| Crystal | Symmetry | Case | Functional | Remark | Result |
|---|---|---|---|---|---|
| the reaction Ni(CH2CHCH2)* → Ni* + CH2CHCH2* on Ni(111) | - | - | optB88-vdW//rev-vdW-DF2 | the same calculation in rev-vdW-DF2 missed its lab check | activation barrier from the adsorbed reactant 0.46 eV |
| bare AlN(10-10) surface | - | surface N atom (bonded to 3 Al, and to Ga of the adsorbate; level with the adsorbate-free surface's top heavy atom) beside intact adsorbed GaEt3, surface coverage 1.08 nm⁻² | r2SCAN on r2SCAN+rVV10 geometries | at best metastable, as a reacted form is lower | Bader charge of N (ground state) -2.21 e; Bader charge of N (with the core hole, counting its charge) -1.68 e |
| vacancy-compensated Ca-doped Pca2₁ HfO2, Ca on 6.25% of cation sites and vacancies on 3.12% of O sites | - | (111) thin film, in-plane biaxial strain 0%, one Hf30Ca2O62 quasirandom supercell, homogeneous ferroelectric switching along the Pbcm path in which O²⁻ penetrates the cation planes | r²SCAN | the same calculation in r2SCAN+rVV10 missed its lab check; real films switch at far lower fields | intrinsic coercive field from the path's steepest slope (forward) 20.6 MV/cm; intrinsic coercive field from the path's steepest slope (backward) 19.8 MV/cm |
| cubic PtAl2 | Fm-3m | fluorite structure, [111] tension at a constant hydrostatic pressure of 8 GPa, other stress components relaxed, stress and strain relative to the hydrostatic state | r²SCAN | past the first instability in r2SCAN | transverse strain (along [1-10], at 10% tensile strain) -3.7 %; transverse strain (along [1-10], at 12.5% tensile strain) -4.6 %; transverse strain (along [1-10], at 15% tensile strain) -5.5 %; transverse strain (along [1-10], at 17.5% tensile strain) -6.3 %; transverse strain (along [1-10], at 18.8% tensile strain) -6.7 %; transverse strain (along [1-10], at 20% tensile strain) -7.2 % |
| amorphous In-Ga-O with In:Ga = 1:5 | - | O atom (neighbours Ga at 1.84 Å (which has 4 O), Ga at 1.90 Å (5 O), In at 2.15 Å (5 O)), defect-free, melt-quenched sample 8, broadened by 1 eV, energy scale aligned to the experimental peak of ZnO | r2SCAN with a full core hole | such values missed their lab check; a learned potential made the glass | onset of the O K-edge absorption (where the cross-section reaches 0.25 Mb) 532.11 eV; centroid of the O K-edge absorption (over 528 to 548 eV) 539.11 eV; peak energy of the O K-edge absorption (1st of 4 peaks) 534.2 eV; peak energy of the O K-edge absorption (2nd of 4 peaks) 537.0 eV; peak energy of the O K-edge absorption (3rd of 4 peaks) 540.9 eV; peak energy of the O K-edge absorption (4th of 4 peaks) 544.5 eV |
| ligand-exchange pathway from TiH2Br2 + AlH3 to TiH3Br + AlH2Br in the gas phase | - | - | r2SCAN-D4//ωB97X-D3(BJ) | not checked against measurements | reaction enthalpy at 298 K 52.6 kJ/mol |
| the reaction RuF5* → RuF4* + F* on Ru/Si-terminated CsCl-type RuSi(110) precovered with 10.3 H per nm² | - | 0.97 nm² cell | harmonic transition-state theory on RPBE//rev-vdW-DF2 | the layer rearranges into a higher form than its reference, and a lower one may exist; it may split as it lands; the barrier may be far too high, as the path may not begin at the reactant's lowest pose; the barrier may be far too high, as the top wasn't joined to the reactant; no saddle, as the path falls straight to the products; may be too fast, as any rise to the separated fragments isn't counted | log10 of the forward rate constant in s⁻¹ (200 °C) 4.1; log10 of the forward rate constant in s⁻¹ (300 °C) 5.4; log10 of the forward rate constant in s⁻¹ (400 °C) 6.3 |
| amorphous In-Ga-O with In:Ga = 1:2 | - | O atom (neighbours Ga at 1.85 Å (which has 4 O), Ga at 1.86 Å (4 O), Ga at 1.96 Å (5 O); 3.0 Å from the defect) at an O vacancy (charge +2; the missing O was bonded to 3 Ga; nearest metals Ga at 2.2 Å, Ga at 2.6 Å, Ga at 2.6 Å, Ga at 3.1 Å and Ga at 3.2 Å), 1 eV broadening applied, energy calibrant: measured ZnO peak | r2SCAN with a full core hole | not checked against measurements; a learned potential made the glass; includes a lasting rearrangement of the glass | peak cross-section of the O K-edge absorption (1st of 2 peaks) 1.21 Mb; peak cross-section of the O K-edge absorption (2nd of 2 peaks) 0.54 Mb |
| reaction CH3CH(CH2)CH3* → CH3C(CH2)CH3* + H* on Al-terminated θ-CuAl2(001) precovered with 2.7 (Cp) per nm² | - | surface cell area 1.83 nm² | harmonic transition-state theory on rev-vdW-DF2 | this method missed its lab check on clean surfaces' barriers; the layer rearranges into a higher form than its reference, and a lower one may exist | log10 of the forward rate constant in s⁻¹ (200 °C) 1.4; log10 of the forward rate constant in s⁻¹ (300 °C) 3.5; log10 of the forward rate constant in s⁻¹ (400 °C) 4.9; log10 of the backward rate constant in s⁻¹ (300 °C, per site at unit coverages) -0.1 |
| elementary step Mo((CH3)3CN)2Cl2* → Mo(CH3C(CH2)(CH3)N)((CH3)3CN)Cl2* + H* on an O-precovered (11.4 nm⁻²) Mo(110) slab | - | surface cell area 1.75 nm² | harmonic transition-state theory on RPBE//rev-vdW-DF2 | the layer has a lower arrangement that the search missed; the barrier may be too high, as the path starts above the reactants' lowest state; the layer rearranges into a higher form than its reference, and a lower one may exist; may be too fast, as any rise to the separated fragments isn't counted | log10 of the reaction probability per collision from the gas (300 °C, if the layer doesn't block it) -44.3 |
| cubic Zn4SeS3 | P-43m | F_Se center, alloy with ordered site occupancies | HSE | the host's gap may be too narrow; this method missed its lab check | transition level above valence band (+1/-1) 2.43 eV; transition level below conduction band (+1/-1) 0.60 eV |
| amorphous indium gallium zinc oxide with an atomic ratio of In:Ga:Zn = 3:2:1 | - | Ga atom (bonded to 5 O; to 4 O without the defect; 3.94 Å from the defect) at an O vacancy (charge +2; the missing O was bonded to 3 In and 1 Ga; nearest metals In at 2.3 Å, In at 2.4 Å, Ga at 2.4 Å, In at 2.5 Å and Ga at 3.7 Å) | r²SCAN | such values missed their lab check; a learned potential made the glass | quadrupole coupling C_Q of ⁷¹Ga -7.8 MHz; field-gradient asymmetry η 0.39 |
| amorphous In-Ga-Zn oxide (In:Ga:Zn = 2:1:1) | - | In atom (bonded to 5 O; to 6 O without the defect; 2.69 Å from the defect) at an O vacancy (charge +2; the missing O was bonded to 1 In, 2 Ga and 1 Zn; nearest metals Ga at 2.1 Å, Ga at 2.3 Å, In at 2.7 Å, Ga at 3.0 Å and Zn at 3.0 Å) | r²SCAN | not checked against measurements; a learned potential made the glass; includes a lasting rearrangement of the glass; without the cell's charged background, about 0.2 eV higher per unit of positive charge; with the core hole its sign may differ | initial-state In 1s binding-energy shift (relative to its element's mean in the defect-free film) 0.28 eV; initial-state In 1s binding-energy shift (relative to the same atom without the defect) 0.09 eV |
| 3C-SiC | - | vacancy-assisted diffusion of substitutional arsenic on silicon sites, path: the lowest for long-range travel, charge 0 | HSE | a rival form or path lies close; not checked against measurements | lowest principal value of the saddle's elastic dipole less the ground state's orientation average (positive if it expands the crystal) 2.8 eV; middle principal value of the saddle's elastic dipole less the ground state's orientation average (positive if it expands the crystal) 18.0 eV; highest principal value of the saddle's elastic dipole less the ground state's orientation average (positive if it expands the crystal) 24.9 eV |
| an interstitial N2 molecule in amorphous In-Ga-Zn oxide (In:Ga:Zn = 1:2:1) | - | - | DD-PBE0 | a learned potential made the glass; not checked against measurements; a lower hop is often missed; one hop doesn't show how mobile it is | standard deviation over sites beside voids of the lowest single-hop barrier (charge 0, N2 moves to another place) 0.93 eV |
| hydrogen interstitial (H_i) in amorphous In-Al oxide with In:Al = 2:1 | - | q = +1, H attached to an O that binds In at 2.25 Å, 2.37 Å and 2.40 Å, with the second-nearest O 2.2 Å from H | r²SCAN | a learned potential made the glass; this method's wavenumbers just missed their lab check | harmonic O-H stretch wavenumber 3676 cm-1; O-H bond length 0.969 Å; Bader charge of H 0.56 e |
| loss of a C atom from CC(O)CHC(O)O* to the Rh(100) surface, leaving OC(O)CHCO* + C* | - | - | harmonic transition-state theory on r2SCAN+rVV10//rev-vdW-DF2 | the same calculation in rev-vdW-DF2 missed its lab check on barriers | log10 of the forward rate constant in s⁻¹ (200 °C) 4.3; log10 of the forward rate constant in s⁻¹ (300 °C) 5.9; log10 of the forward rate constant in s⁻¹ (400 °C) 7.1; log10 of the backward rate constant in s⁻¹ (300 °C, per site at unit coverages) -5.0 |
| TaCl5* → TaCl4* + Cl* on Si-terminated TaSi2(10-12) with 7.9 Cl nm⁻² preadsorbed | - | surface cell area 1.53 nm² | optB88-vdW//rev-vdW-DF2 | the same calculation in rev-vdW-DF2 missed its lab check on clean surfaces' barriers; the surface itself rearranges; the layer rearranges into a lower form than its reference; the layer has a lower arrangement that the search missed; the saddle has no imaginary mode on a rigid slab; counts from the reactant's rearranged layer; the top may be too high, as its layer is in a higher form than the reactant's; may include a further rebuilding of the surface | activation barrier from the adsorbed reactant 1.83 eV |
| bare wurtzite ZnO(10-10) | - | recoil ejection of O from the surface, kick 50° from the outward normal at a random open azimuth to the O atom, which has 3 O-Zn bonds to the surface and is outermost, 1.34 nm² cell at 0 K, one trajectory after a recoil of 9.661 eV | r2SCAN molecular dynamics | may be off, as the trajectory didn't conserve energy well | kinetic energy of the O along the normal (at 7.75 fs) 3.82 eV; kinetic energy of the O along the normal (at 15.37 fs) 2.89 eV; kinetic energy of the O along the normal (at 25.42 fs) 1.75 eV; kinetic energy of the O along the normal (at 36.67 fs) 1.12 eV; kinetic energy of the O along the normal (at 52.91 fs) 0.60 eV; kinetic energy of the O along the normal (at 74.55 fs) 0.38 eV |
| amorphous indium gallium zinc oxide with an atomic ratio of In:Ga:Zn = 2:1:2 | - | Zn atom (bonded to 4 O; 3.76 Å from the defect) at interstitial H (charge +1; as a hydroxyl; nearest metals Zn at 2.5 Å, Ga at 2.5 Å, Zn at 2.5 Å, In at 2.7 Å and In at 2.7 Å) | HSE06 on r2SCAN geometries | such values missed their lab check; a learned potential made the glass; includes a lasting rearrangement of the glass | quadrupole coupling C_Q of ⁶⁷Zn 13.0 MHz |
| substitutional F on the O site in amorphous Ga-Zn-O (Ga:Zn = 5:1) | - | site-averaged | HSE06 + transition-state theory with r2SCAN prefactors | a learned potential made the glass; not checked against measurements; a lower hop is often missed; one hop doesn't show how mobile it is | log10 of the lowest-barrier hop's rate per second (charge +1, F moves to another place, at 100 °C) -4.1; log10 of the lowest-barrier hop's rate per second (charge +1, F moves to another place, at 250 °C) 0.9; log10 of the lowest-barrier hop's rate per second (charge +1, F moves to another place, at 400 °C) 3.6 |
| amorphous In-Ga-Zn oxide (In:Ga:Zn = 2:3:1) | - | O atom (bonded to 3 Ga; 3.34 Å from the defect) at interstitial H (charge -1; as a hydroxyl; nearest metals Ga at 2.4 Å, Ga at 2.5 Å, In at 2.6 Å, Ga at 2.8 Å and In at 3.2 Å) | r²SCAN | not checked against measurements; a learned potential made the glass; the structure isn't a minimum in HSE06; metals trap two of the electrons, and in HSE06 such forms are almost never as stable as charge +1; without the cell's charged background, about 0.2 eV higher per unit of positive charge; with the core hole its sign may differ | initial-state O 1s binding-energy shift (relative to its element's mean in the defect-free film) 0.24 eV; initial-state O 1s binding-energy shift (relative to the same atom without the defect) 0.28 eV |
| cubic GaSb | F-43m | under uniaxial tension along [211], all other stress components relaxed | HSE06 on r2SCAN geometries | the same calculation in r2SCAN missed its lab check | ideal tensile strength (estimated at r2SCAN's peak strain) 10.2 GPa |
| cubic CoSi | P2_13 | free-standing (111) nanofilm (thickness 0.76 nm), asymmetric 12-layer slab, Co-terminated top cut 0.71 Å above the underlying Si layer, ordered H adlayer of 3 atoms nm⁻² on top, 300 K, transport direction [10-1], atom-resolved by atomic-sphere projection | r²SCAN | magnetic here, unlike the bulk, perhaps spuriously; functionals differ widely on its moments; very sensitive to the Fermi level | share of the ballistic conductance (layer 6 from the top, Si) 2.0 %; share of the ballistic conductance (layer 7 from the top, Co) 17.3 %; share of the ballistic conductance (layer 8 from the top, Si) 0.9 %; share of the ballistic conductance (layer 9 from the top, Co) 7.0 %; share of the ballistic conductance (layer 10 from the top, Si) 2.6 %; share of the ballistic conductance (layer 11 from the top, Co) 23.7 % |
| clean (100) facet of the cubic polymorph of TaN (distorted structure) | - | O atom (in OS; bonded to S, and to Ta of the surface) of reacted SOCl2 (split into OS (on Ta) and 2 × Cl (on Ta)), surface coverage 0.65 nm⁻² | r2SCAN+rVV10 | the thin slab distorts; the surface is metastable, as it has a lower form; other products may be lower | bond length O-S 1.68 Å; bond length O-Ta (to the surface) 1.95 Å; height above the adsorbate-free surface's top heavy atom 1.4 Å |
| a Si dangling bond (backed by three O) with P in place of the Si near the interface of SiO2 on Si0.75Ge0.25(001) strained to Si | - | 3.6 Å into the amorphous SiO2 from interface 2 | HISS | one site in one model; shallow levels aren't counted | stable charge across the gap of Si0.75Ge0.25 0.00 e |
| (111)-oriented aluminum with 14.5 × 10¹⁴ oxygen atoms/cm² added to its bare surface | - | recoil ejection of Al from the surface, kick along the outward normal to Al, 9 Al-Al and 3 Al-O bonds to the surface, 0.72 Å below the highest atom, 0.83 nm² cell at 0 K, one trajectory at 10.19 eV recoil | r2SCAN molecular dynamics | - | kinetic energy of the Al along the normal (at 6.4 fs) 9.43 eV; kinetic energy of the Al along the normal (at 13.06 fs) 9.04 eV; kinetic energy of the Al along the normal (at 18.69 fs) 8.61 eV; kinetic energy of the Al along the normal (at 25.83 fs) 6.97 eV; kinetic energy of the Al along the normal (at 32.57 fs) 5.23 eV; kinetic energy of the Al along the normal (at 42.06 fs) 3.72 eV |
| diamond-cubic Ge | Fd-3m | Au on Ge's site, at the measured lattice, charge 0, spin 1/2, about Cs symmetry, nucleus: Ge with 3 Ge at 2.43 to 2.48 Å and 1 Au at 2.48 Å, with the most spin, mean of 2 alike | r2SCAN on HSE06 geometries | sensitive to the k-mesh | net spin on the atom (in its Voronoi cell) 0.140 electrons |
| rock-salt PbSe | - | Li_i center | DD-RSH-CAM | a lower state may be missing; this method missed its lab check | highest stable charge 1 e; lowest stable charge 0.00 e |
| formation of RhHBrCl(PF3) from RhCl(PF3) and HBr by gas-phase oxidative addition | - | - | PW6B95-D3(BJ)//ωB97X-D3(BJ) | the same calculation in ωB97M-V missed its lab check on activation energies | activation enthalpy at 298 K (from separated reactants, triplet path) -6.8 kJ/mol |
| clean W(110) surface | - | Ru atom (bonded to 5 C, and to 2 W of the surface) of intact adsorbed tricarbonyl(1,3-cyclohexadiene)ruthenium, surface coverage 0.88 nm⁻² | PBEsol ΔSCF on r2SCAN+rVV10 geometries | its lab check passed, but had no case like this; partly dissociated, with a bond stretched by over 18%; its calibration, in a metal, may not carry over; less sure for a transition metal in a compound | core-level Ru 3d5/2 binding energy (from the Fermi level, calibrated to one measured line) 280.14 eV |
| α-cristobalite SiO2(101) with 4.9 single silanols per nm² | - | band of the O-H stretch of OH bonded to Si (one mode per cell) at the reacting site after the step O-HfI3* + H2S → O-HfI2(SH)* + HI (earlier: HfI4 binds at O-H and loses I as HI), 1.6 nm² cell | GGA-PBEsol | not checked against measurements; the product may have lower forms; rough, from few k-points | infrared intensity (per cell, summed over both in-plane directions) 440 km/mol |